First-principles data

a shorted metal-ferroelectric-metal structure of Pca2_1 Hf₀.₅Zr₀.₅O₂(001) with N-terminated TiN(111) as top and bottom electrodes (8 cation planes thick, ordered alloy, rock-salt TiN strained to fit the film, abrupt single-domain model, polarization counted from cubic fluorite, with 1 O removed for each outermost cation at its top interface, polarized away from the top interface, planes counted from the interface that the polarization points away from) was studied in r²SCAN+rVV10 (remark: not checked against measurements), where its mean cation Bader charge in cation plane 1 equals 2.56 e, its mean cation Bader charge in cation plane 2 equals 2.66 e, its mean cation Bader charge in cation plane 3 equals 2.66 e, its mean cation Bader charge in cation plane 4 equals 2.66 e, its mean cation Bader charge in cation plane 5 equals 2.67 e and its mean cation Bader charge in cation plane 6 equals 2.67 e.